| formula | symmetry | method | remark | mixing enthalpy with respect to P4mm BaTeSe$_2$ and P4mm BaTeS$_2$ [meV/atom] |
|---|---|---|---|---|
| Ba2Te2Se3S | Fmm2 | r2SCAN | doubtful: the cell and its end members may not have kept one structure | 6.896 |